First-principles data

Task: estimate the PBEsol result for a 4-atom Ag cluster on bare TiC(100) (lowest form found, unreacted with the surface) (remark: the same calculation in r2SCAN+rVV10 missed its lab check).
Answer: energy gain per atom on clustering of isolated adatoms (positive if clustering is favourable) 0.55 eV, detachment energy of one atom to an isolated adatom 0.71 eV, energy per atom above the bulk-metal reference 0.72 eV, binding energy per atom relative to free atoms (positive = bound) 2.36 eV and splitting energy into 2-atom + 2-atom adsorbed clusters 1.24 eV

Q: What does r2SCAN+rVV10 give for Pt6 cluster adsorbed on the bare WC(0001) surface with W termination (most stable configuration found, no reaction with the surface) (remark: this method missed its lab check; a larger cell may hold a lower, longer shape)?
A: The energy gain per atom on clustering of isolated adatoms (positive if clustering is favourable) is 0.15 eV, the detachment energy of one atom to an isolated adatom is 0.28 eV, the energy per atom above the bulk-metal reference is -0.74 eV, the binding energy per atom relative to free atoms (positive = bound) is 6.85 eV, the splitting energy into 4-atom + 2-atom adsorbed clusters is 0.41 eV and the splitting energy into 3-atom + 3-atom adsorbed clusters is 0.40 eV.

Q: What does RPBE give for a 5-atom Al cluster on bare tetragonal W2N(001), of the β-Mo2N type (lowest form found, unreacted with the surface) (remark: the same calculation in r2SCAN+rVV10 missed its lab check; the surface is metastable, as it has a lower form)?
A: The energy gain per atom on clustering of isolated adatoms (positive if clustering is favourable) is 0.05 eV, the detachment energy of one atom to an isolated adatom is 0.08 eV, the energy per atom above the bulk-metal reference is -0.53 eV, the binding energy per atom relative to free atoms (positive = bound) is 3.68 eV and the splitting energy into 3-atom + 2-atom adsorbed clusters is 0.33 eV.

Q: What does rev-vdW-DF2 give for a 2-atom Bi cluster on Si(100)-(2×1), with one H on each dimer atom (lowest form found, unreacted with the surface) (remark: the same calculation in r2SCAN+rVV10 missed its lab check; rests on an intact structure that is metastable against reacting with the surface)?
A: The energy gain per atom on clustering of isolated adatoms (positive if clustering is favourable) is 1.33 eV and the detachment energy of one atom to an isolated adatom is 2.65 eV.

Task: estimate the rev-vdW-DF2 result for a 4-atom Au cluster on the bare m-HfO₂(1̄11) surface (most stable configuration found, no reaction with the surface) (remark: the same calculation in r2SCAN+rVV10 missed its lab check; the flat form isn't level).
Answer: energy gain per atom on clustering of isolated adatoms (positive if clustering is favourable) 1.20 eV, detachment energy of one atom to an isolated adatom 2.05 eV, energy per atom above the bulk-metal reference 1.03 eV, binding energy per atom relative to free atoms (positive = bound) 2.34 eV and splitting energy into 2-atom + 2-atom adsorbed clusters 0.41 eV

Q: What does r2SCAN+rVV10 give for a 3-atom Pt cluster on hydroxylated α-Al2O3(0001), with 15.3 bridging OH per nm² (lowest form found, unreacted with the surface) (remark: this method missed its lab check)?
A: The energy gain per atom on clustering of isolated adatoms (positive if clustering is favourable) is 1.35 eV, the detachment energy of one atom to an isolated adatom is 2.24 eV, the energy per atom above the bulk-metal reference is 2.77 eV and the binding energy per atom relative to free atoms (positive = bound) is 3.34 eV.

Task: estimate the PBEsol result for Rh_6 cluster adsorbed on Rh(111) (most stable configuration found, no reaction with the surface) (remark: the same calculation in r2SCAN+rVV10 missed its lab check; its magnetic state differs between methods).
Answer: energy gain per atom on clustering of isolated adatoms (positive if clustering is favourable) 0.89 eV, detachment energy of one atom to an isolated adatom 1.38 eV, energy per atom above the bulk-metal reference 0.83 eV, binding energy per atom relative to free atoms (positive = bound) 5.84 eV, splitting energy into 4-atom + 2-atom adsorbed clusters 1.95 eV and splitting energy into 3-atom + 3-atom adsorbed clusters 1.97 eV

Q: What does r2SCAN+rVV10 give for Cu_3 cluster adsorbed on Pt(111) (most stable configuration found, no reaction with the surface) (remark: this method missed its lab check; the program warned about an electronic state)?
A: The energy gain per atom on clustering of isolated adatoms (positive if clustering is favourable) is 0.16 eV, the detachment energy of one atom to an isolated adatom is 0.38 eV, the energy per atom above the bulk-metal reference is 0.25 eV and the binding energy per atom relative to free atoms (positive = bound) is 3.89 eV.

Task: estimate the PBEsol result for Ru_2 cluster adsorbed on Ir(111) (most stable configuration found, no reaction with the surface) (remark: the same calculation in r2SCAN+rVV10 missed its lab check).
Answer: energy gain per atom on clustering of isolated adatoms (positive if clustering is favourable) 0.40 eV, detachment energy of one atom to an isolated adatom 0.80 eV, energy per atom above the bulk-metal reference 1.69 eV and binding energy per atom relative to free atoms (positive = bound) 6.07 eV

Q: What does r2SCAN+rVV10 give for a 3-atom Sn cluster on Cu(111) (lowest form found, unreacted with the surface) (remark: this method missed its lab check)?
A: The energy gain per atom on clustering of isolated adatoms (positive if clustering is favourable) is 0.28 eV, the detachment energy of one atom to an isolated adatom is 0.49 eV and the binding energy per atom relative to free atoms (positive = bound) is 3.89 eV.

Q: What does r2SCAN+rVV10 give for a supported Mo cluster (4 atoms) on clean TiO₂(110) in the rutile structure (most stable configuration found, no reaction with the surface) (remark: this method missed its lab check; depends on the slab's thickness)?
A: The energy gain per atom on clustering of isolated adatoms (positive if clustering is favourable) is 1.38 eV, the detachment energy of one atom to an isolated adatom is 2.55 eV, the energy per atom above the bulk-metal reference is 2.18 eV, the binding energy per atom relative to free atoms (positive = bound) is 3.81 eV and the splitting energy into 2-atom + 2-atom adsorbed clusters is 2.54 eV.

Task: estimate the r2SCAN+rVV10 result for a 2-atom Cu cluster on W(110), with half a layer of O in threefold hollows (2×1) (lowest form found, unreacted with the surface) (remark: this method missed its lab check).
Answer: energy gain per atom on clustering of isolated adatoms (positive if clustering is favourable) 0.18 eV, detachment energy of one atom to an isolated adatom 0.37 eV, energy per atom above the bulk-metal reference 0.77 eV and binding energy per atom relative to free atoms (positive = bound) 3.37 eV

Q: What does PBEsol give for Au_6 cluster adsorbed on Ti(0001) (most stable configuration found, no reaction with the surface) (remark: the same calculation in r2SCAN+rVV10 missed its lab check; the program warned about an electronic state; the slab's magnetism may be an artefact)?
A: The energy gain per atom on clustering of isolated adatoms (positive if clustering is favourable) is -0.03 eV, the detachment energy of one atom to an isolated adatom is -0.07 eV, the energy per atom above the bulk-metal reference is -0.93 eV, the binding energy per atom relative to free atoms (positive = bound) is 4.66 eV, the splitting energy into 4-atom + 2-atom adsorbed clusters is -0.08 eV and the splitting energy into 3-atom + 3-atom adsorbed clusters is -0.12 eV.

Q: What does HSE06+D3(BJ)//r2SCAN+rVV10 give for Ir_6/h-BN monolayer (most stable configuration found, no reaction with the surface) (remark: the same calculation in r2SCAN+rVV10 missed its lab check)?
A: The energy gain per atom on clustering of isolated adatoms (positive if clustering is favourable) is 3.06 eV, the binding energy per atom relative to free atoms (positive = bound) is 3.84 eV and the splitting energy into 4-atom + 2-atom adsorbed clusters is 5.04 eV.

Task: estimate the r2SCAN+rVV10 result for iridium cluster containing 4 atoms on alpha-cristobalite SiO₂(101), single silanol density 4.9 per nm² (most stable configuration found, no reaction with the surface) (remark: this method missed its lab check; may include a change of the surface itself; rests on an intact structure that is metastable against reacting with the surface).
Answer: energy gain per atom on clustering of isolated adatoms (positive if clustering is favourable) 2.58 eV and detachment energy of one atom to an isolated adatom 3.81 eV

Task: estimate the r2SCAN+rVV10 result for Pt_3 on NH-terminated TiN(111), NH filling every site of the next N layer (most stable configuration found, no reaction with the surface) (remark: this method missed its lab check; rests on an intact structure that is metastable against reacting with the surface; an idealized termination).
Answer: energy gain per atom on clustering of isolated adatoms (positive if clustering is favourable) 1.27 eV, detachment energy of one atom to an isolated adatom 2.20 eV, energy per atom above the bulk-metal reference 2.63 eV and binding energy per atom relative to free atoms (positive = bound) 3.48 eV

Task: estimate the r2SCAN+rVV10 result for a cluster of 2 In atoms on graphene (most stable configuration found, no reaction with the surface) (remark: this method missed its lab check).
Answer: energy gain per atom on clustering of isolated adatoms (positive if clustering is favourable) 0.21 eV, detachment energy of one atom to an isolated adatom 0.42 eV and binding energy per atom relative to free atoms (positive = bound) 1.07 eV

Q: What does PBEsol give for Al_4 cluster adsorbed on Ag(111) (most stable configuration found, no reaction with the surface) (remark: the same calculation in r2SCAN+rVV10 missed its lab check)?
A: The energy gain per atom on clustering of isolated adatoms (positive if clustering is favourable) is 0.50 eV, the detachment energy of one atom to an isolated adatom is 0.80 eV, the energy per atom above the bulk-metal reference is 0.41 eV, the binding energy per atom relative to free atoms (positive = bound) is 3.40 eV and the splitting energy into 2-atom + 2-atom adsorbed clusters is 1.00 eV.

Task: estimate the r2SCAN+rVV10 result for a 6-atom Sb cluster on Ta(110) (lowest form found, unreacted with the surface) (remark: this method missed its lab check).
Answer: energy gain per atom on clustering of isolated adatoms (positive if clustering is favourable) -0.04 eV, detachment energy of one atom to an isolated adatom -0.26 eV, binding energy per atom relative to free atoms (positive = bound) 4.69 eV, splitting energy into 4-atom + 2-atom adsorbed clusters -0.13 eV and splitting energy into 3-atom + 3-atom adsorbed clusters -0.16 eV

Q: What does rev-vdW-DF2 give for a supported cluster of 3 molybdenum atoms on bare β-Si₃N₄(0001) (most stable configuration found, no reaction with the surface) (remark: the same calculation in r2SCAN+rVV10 missed its lab check; the surface is metastable, as it has a lower form)?
A: The energy gain per atom on clustering of isolated adatoms (positive if clustering is favourable) is 0.22 eV, the energy per atom above the bulk-metal reference is 0.85 eV and the binding energy per atom relative to free atoms (positive = bound) is 5.91 eV.

Q: What does r2SCAN+rVV10 give for W_4/1T-PtSe₂ (monolayer) (most stable configuration found, no reaction with the surface) (remark: this method missed its lab check; includes a reaction with the surface; rests on an intact structure that is metastable against reacting with the surface)?
A: The energy gain per atom on clustering of isolated adatoms (positive if clustering is favourable) is -1.88 eV and the detachment energy of one atom to an isolated adatom is -0.71 eV.

Task: estimate the r2SCAN+rVV10 result for Cu_6 on clean GaN(101̄0) (most stable configuration found, no reaction with the surface) (remark: this method missed its lab check).
Answer: energy gain per atom on clustering of isolated adatoms (positive if clustering is favourable) 0.75 eV, detachment energy of one atom to an isolated adatom 1.10 eV, energy per atom above the bulk-metal reference 0.85 eV, binding energy per atom relative to free atoms (positive = bound) 3.29 eV, splitting energy into 4-atom + 2-atom adsorbed clusters 1.42 eV and splitting energy into 3-atom + 3-atom adsorbed clusters 1.14 eV

Q: What does RPBE give for a 4-atom Ag cluster on bare distorted cubic TaN(100) (most stable configuration found, no reaction with the surface) (remark: the same calculation in r2SCAN+rVV10 missed its lab check; a soft, vacancy-free slab, unlike the real crystal)?
A: The energy gain per atom on clustering of isolated adatoms (positive if clustering is favourable) is 0.20 eV, the detachment energy of one atom to an isolated adatom is 0.32 eV, the energy per atom above the bulk-metal reference is 0.50 eV, the binding energy per atom relative to free atoms (positive = bound) is 1.51 eV and the splitting energy into 2-atom + 2-atom adsorbed clusters is 0.39 eV.

Task: estimate the RPBE result for a 6-atom Al cluster on Ru(0001), with a full layer of H in fcc hollows (most stable configuration found, no reaction with the surface) (remark: the same calculation in r2SCAN+rVV10 missed its lab check; a larger cell may hold a lower, longer shape; rests on an intact structure that is metastable against reacting with the surface).
Answer: energy gain per atom on clustering of isolated adatoms (positive if clustering is favourable) 0.52 eV, detachment energy of one atom to an isolated adatom 0.67 eV, energy per atom above the bulk-metal reference 0.30 eV, binding energy per atom relative to free atoms (positive = bound) 2.86 eV, splitting energy into 4-atom + 2-atom adsorbed clusters 0.56 eV and splitting energy into 3-atom + 3-atom adsorbed clusters 0.40 eV